Formula & Symmetry & Case & Theory & Remark & Result \\
\hline
amorphous InGaZnO4 & - & O atom (bonded to 1 In, 1 Ga and 1 Zn; 3.93 Å from the defect) at an O vacancy holding one H (charge -1; as H on metal; the missing O was bonded to 3 In; nearest metals In at 1.9 Å, In at 2.0 Å, In at 2.2 Å, Zn at 3.0 Å and In at 3.1 Å) & LAK on r²SCAN geometries & such values missed their lab check; a learned potential made the glass; it may ionize in a larger cell; metals trap two of the electrons, and in HSE06 such forms are almost never as stable as charge +1 & ¹⁷O quadrupolar coupling constant C_Q 3.56 MHz \\
SiO2 on strained Si0.75Ge0.25(001) lattice-matched in plane to Si & - & Si atom (bonded to 1 O at 1.74 Å, 1 Si at 2.33 Å and 1 Ge at 2.44 Å; 3.1 Å from the defect's centre; 0.8 Å into the amorphous SiO2 from the interface) at an O vacancy with added F (charge -1; 3.8 Å into the amorphous SiO2 from the interface) in a stack & hybrid DFT (HSE06) & one small model of the interface; the alloy is an ordered stand-in & net charge on Si from ground-state IAO population analysis 0.23 e \\
hydroxylated monoclinic HfO2(-111) with terminal and bridging OH densities of 2.3 and 2.3 nm⁻² respectively & - & gain peak (mostly the O-H stretch of hydrogen-bonded OH bonded to two Hf) in the infrared difference spectrum (after less before, reacting groups only, field normal to the surface, 20 cm-1 line width) of the step OH* + EtSH → SEt* + H2O, 1.3 nm² cell & r²SCAN+rVV10 & such values missed their lab check in r2SCAN+rVV10; the product may have lower forms & harmonic vibrational frequency 3254 cm-1 \\
amorphous indium gallium zinc oxide with an atomic ratio of In:Ga:Zn = 1:3:6 & - & O atom (neighbours Zn at 1.91 Å (which has 3 O), Ga at 1.93 Å (4 O), Zn at 1.99 Å (4 O), Zn at 2.17 Å (4 O); 2.67 Å from the defect) at an O vacancy (charge 0; the missing O was bonded to 1 Ga and 3 Zn; nearest metals Zn at 1.5 Å, Ga at 1.5 Å, Zn at 2.0 Å, Zn at 2.3 Å and Zn at 3.4 Å), 1 eV broadening, energy scale calibrated to ZnO's measured peak & r²SCAN with a full core hole & not checked against measurements; a learned potential made the glass & oxygen K-edge photoabsorption cross section at peak 1 of 4 0.97 Mb; σ_peak (O K-edge, 2nd of 4 peaks) 0.86 Mb; photoabsorption cross-section σ at the 3rd of 4 O K-edge peaks 0.81 Mb; σ_abs at the 4th of 4 O K-edge maxima 0.64 Mb \\
the reaction CH3OH* → CH2OH* + H* on Ru(0001) precovered with 1.9 (EtCp) per nm² & - & 1.59 nm² cell & rev-vdW-DF2 & this method missed its lab check on clean surfaces' barriers; it binds differently on the clean surface; the clean surface's cell may differ in width & ΔE_a,app (covered − clean), with gas-phase reference states 0.28 eV \\
hydroxylated monoclinic ZrO2(001), with 7.5 bridging OH per nm² & - & reaction O-HfCl3* + H2O → O-HfCl2(OH)* + HCl (co-reactant's ligand exchange; following O-H* + HfCl4 → O-HfCl3* + HCl; the grafted Hf is bonded to two O and one OH of the surface), 1.07 nm² cell & RPBE//r²SCAN+rVV10 & not checked against measurements; other bonds change too & overall reaction energy, from separated reactants to separated products 0.03 eV; product-complex energy relative to the separated reactants (products adsorbed, not yet desorbed) -0.01 eV; desorption energy of the volatile product 0.04 eV \\
low quartz (silicon dioxide) & - & Au_Si defect, charge -2, spin 1/2, about C1 symmetry, nucleus: Au with 4 O at 1.97 to 2.38 Å, part of the defect and with the most spin & r²SCAN on HSE06 geometries & transition-metal guests' couplings missed their lab check; the orbital term is left out, and may be large & ¹⁹⁷Au isotropic hyperfine coupling constant 514 MHz; axial hyperfine constant b of the ¹⁹⁷Au nucleus (where A∥ = a + 2b) 16.2 MHz \\
zirconium trialuminide & Pm-3m & C_i defect & DFT (r2SCAN) & not checked against measurements & formation energy relative to the most stable C site in the extreme Al-rich limit, where a native defect has zero formation energy 0.00 eV; formation energy relative to the most stable C site in the extreme Zr-rich limit, where a native defect has zero formation energy 0.00 eV; formation energy relative to the most stable C site, at the midpoint of the chemical potential range 0.00 eV \\